crystal; symmetry; case; method; remark; result
Ru(0001) carrying one adatom; -; reaction Ru* + 3 Hacac(g) → Ru(acac)3(g) + 1.5 H2(g) at the added Ru atom (originally bonded to 3 Ru), 1.57 nm² cell; RPBE//r²SCAN+rVV10; "not checked against measurements; its electronic state is in doubt"; ΔE_rxn per atom removed (overall reaction) 0.03 eV
gas-phase ion-pair formation e⁻ + AlMe2(OiPr) → AlMe2⁺ + OiPr⁻ + e⁻; -; -; CCSD(T)//ωB97X-D3(BJ); not checked against measurements; thermochemical reaction threshold ΔE(0 K) 9.53 eV
monoclinic HZO; Pc, #7; (Al(Zr)–C(O)) defect complex, an ordered alloy, in its lowest form at each charge; HSE06; "the supercell may bias an open shell's anisotropy; not checked against measurements"; "CTL (+3/0) referenced to the valence band edge, cell volume changed hydrostatically by -1.5% 3.397 eV; CTL (+3/0) referenced to the valence band edge, cell volume changed hydrostatically by +1.5% 3.397 eV; (+3/0) charge transition level above the VBM at -2% biaxial strain in the (001) plane 3.318 eV; (+3/0) charge transition level above the VBM at +2% biaxial strain in the (001) plane 3.496 eV; (+3/0) charge transition level above the VBM at -1% strain under uniaxial stress along [100] 3.359 eV; (+3/0) charge transition level above the VBM at +1% strain under uniaxial stress along [100] 3.427 eV"
amorphous In-Ga oxide (In:Ga = 3:1); -; "In atom (bonded to 5 O; to 6 O without the defect; 3.58 Å from the defect) at interstitial H (charge +1; as a hydroxyl; nearest metals In at 2.5 Å, In at 2.6 Å, In at 2.8 Å, In at 2.9 Å and In at 2.9 Å)"; LAK on r²SCAN geometries; "such values missed their lab check, which had only other elements; a learned potential made the glass"; ¹¹⁵In NQCC (C_Q) -153 MHz
Ge(100)-(2×1) with mixed SH/H termination, one SH and one H on every dimer, all SH on a common side of the row; -; etch step (*Ge)2(*GeH)Ge(SH) + HF(g) + HF(g) → (*Ge)2(*GeH)GeF + HF(g) + H2S(g) (HF replacing SH, with a second HF as the proton's relay), at a site where one Ge atom starts bonded to S at 2.26, Ge at 2.45, Ge at 2.46, Ge at 2.50 Å, 1.28 nm² cell; r²SCAN+rVV10; not checked against measurements; "initial-state coadsorption energy E_coads for both molecules (negative values indicate binding) -0.91 eV; ΔE (separated reactants → separated products) 0.12 eV; energy of the adsorbed product state with respect to the separated reactants -0.63 eV; E_des,total (both gaseous products) 0.76 eV"
cubic copper; Fm-3m, #225; Ar(i) center, Ar takes a site of Cu and pushes that atom out, under 1 bar of Ar, if no compound forms; RPBE on rescaled r²SCAN geometries; "not checked against measurements; the small cell strains the interstitial, raising its energy"; "log10 of the equilibrium concentration of dissolved Ar in atoms per host atom at 100 °C -120.0; log10 of the equilibrium concentration of dissolved Ar in atoms per host atom at 400 °C -68.9; log10 of the equilibrium concentration of dissolved Ar in atoms per host atom at 800 °C -45.2"
gas-phase dissociative ionization e⁻ + GaMe(NHtBu) → Ga(NHtBu) + CH3⁺ + 2 e⁻; -; -; B2GP-PLYP-D3(BJ)//ωB97X-D3(BJ); not checked against measurements; thermochemical reaction threshold ΔE(0 K) 10.85 eV
gaseous HfFCl; -; name: chlorofluorohafnium; PBE0-D3(BJ)//ωB97X-D3(BJ); -; singlet-to-triplet electronic energy change 0.33 eV